DFT results

| crystal | symmetry | case | theory | electronic DOS in a window of about ±0.4 eV centered on the Fermi energy [states/eV per atom] | strain energy E_s [meV atom⁻¹] | σ_uniaxial (tensile > 0) [GPa] |
|---|---|---|---|---|---|---|
| Hf4 N7 Ti3 | C2/m | under uniaxial strain of +2% in the [010] direction | PBEsol | 0.377 | 5.214 | 7.695 |